First-principles data

1. PrKS2 (R-3m, rhombohedral): r2SCAN+SOC magnetic moment 0.50 μ_B/atom
2. L10 MnIr (P4/mmm, tetragonal), sheared by +1.8% between the [110] and [001] axes: mBEEF magnetic moment 0.00 μ_B/atom
3. Ni2La2O3N (Fmmm, orthorhombic): r2SCAN+rVV10 magnetic moment 0.17 μ_B/atom
4. Mn6Ta3ZrHf2 (Cmmm, orthorhombic): optB88-vdW magnetic moment 0.00 μ_B/atom
5. full-Heusler SnCo2Mn, -1.5% isotropic strain within the (001) plane: r2SCAN meta-GGA magnetic moment 1.29 μ_B/atom; vs experiment: unstrained SnCo2Mn (Fm-3m): saturation moment per atom 1.27 μB
6. Cd2Fe3Si (R-3m), +2.4% biaxial strain in the (0001) plane: WC magnetic moment 1.05 μ_B/atom
7. FeZnSe2 (P-4m2, tetragonal): rVV10 (remark: not the ground state) magnetic moment 0.99 μ_B/atom
8. Cu10PtCo (C2/m, monoclinic): r2SCAN meta-GGA magnetic moment 0.15 μ_B/atom
9. Cs2VMnF6 (Fm-3m), on the lattice of Rb2VMnF6: r2SCAN meta-GGA magnetic moment 0.20 μ_B/atom
10. Al2Fe3Ge (P-3m1, trigonal): LDA (VWN) magnetic moment 0.14 μ_B/atom
11. Ti2NiGa (P4/mmm), on the lattice of Sc2NiGa: r2SCAN+rVV10 magnetic moment 0.57 μ_B/atom
12. Pt2TiSe4Te2 (P-3m1, trigonal), uniaxial ε_[11-20] = +2%, ε_⊥ = 0: rVV10 magnetic moment 0.03 μ_B/atom
13. FeN2 (Pnnm): AM05 magnetic moment 0.00 μ_B/atom
14. SrCaFe4Ge4 (Cmmm): optB88-vdW magnetic moment 0.64 μ_B/atom
15. VSSe (P6_3mc, hexagonal): rVV10 magnetic moment 0.26 μ_B/atom
16. MnCo2Ge (Fm-3m), -4.5% biaxial strain in the (001) plane, other dimensions held: r2SCAN meta-GGA magnetic moment 1.25 μ_B/atom; vs experiment: unstrained MnCo2Ge (Fm-3m): saturation moment per atom 1.27 μB (magnetisation measurement)
17. FeCo2Pt (P4/mmm): r2SCAN+rVV10 magnetic moment 1.79 μ_B/atom
18. Ni5Mn (Cmmm, orthorhombic): DFT (PBEsol) magnetic moment 0.99 μ_B/atom
19. LuCoPO (P4/nmm), +0.75% biaxial strain in the (001) plane: rMS-RPBEl magnetic moment 0.12 μ_B/atom
20. CrC (Fm-3m): revTPSS magnetic moment 0.83 μ_B/atom
21. In2RhCoO8 (P-1, triclinic): PBEsol+SOC magnetic moment 0.17 μ_B/atom
22. TaFe2Ge (Fm-3m, cubic): PBEsol+SOC magnetic moment 0.25 μ_B/atom
23. CoMn7 (Fm-3m), on the lattice of CoNi7: HSE12 magnetic moment 3.51 μ_B/atom
24. rhombohedral nickel trifluoride (R-3c, rhombohedral): TPSS magnetic moment 0.25 μ_B/atom
25. L12 Ni3Cr (Pm-3m, cubic): AM05 magnetic moment 0.53 μ_B/atom
26. MoCs2F5 (P4/mmm, tetragonal), (001) plane strained biaxially by +1.5%, remaining dimensions unchanged: r2SCANh (remark: not the ground state) magnetic moment 0.38 μ_B/atom
27. MnIn4 (Im-3m): TPSS magnetic moment 0.00 μ_B/atom
28. VMnInH6 (P312, trigonal): PBEsol+SOC magnetic moment 0.11 μ_B/atom
29. Fe4TiTa (F-43m, cubic): HSE06 hybrid DFT (remark: doubtful) magnetic moment 1.43 μ_B/atom
30. gadolinium vanadate (GdVO4) (P2/c, monoclinic), constrained to the GdTaO4 lattice: HSE06 hybrid DFT magnetic moment 1.17 μ_B/atom
31. Sn8Eu3Ca (P-3m1, trigonal): r2SCAN meta-GGA magnetic moment 1.76 μ_B/atom
32. Ni4Ru (R-3m, rhombohedral): HISS (remark: doubtful: the cell isn't fully relaxed) magnetic moment 1.00 μ_B/atom